Calculated properties

[r²SCAN] TaRhPd6 (space group I4/mmm): small-sphere absorption in water over the 400–700 nm range = 11 μm²/μm³, small-sphere absorption in water over the 700–1350 nm range = 3.0 μm²/μm³
[r²SCAN] CaIrAs (space group No. 63): small-sphere absorption in water over the 400–700 nm range = 18 μm²/μm³, small-sphere absorption in water over the 700–1350 nm range = 4.1 μm²/μm³
[r²SCAN] Sr2Au2Zn (space group No. 12): small-sphere absorption in water over the 400–700 nm range = 30 μm²/μm³, small-sphere absorption in water over the 700–1350 nm range = 6.0 μm²/μm³
[r²SCAN] Sc6Ni2Pt (space group No. 71): small-sphere absorption in water over the 400–700 nm range = 18 μm²/μm³, small-sphere absorption in water over the 700–1350 nm range = 5.1 μm²/μm³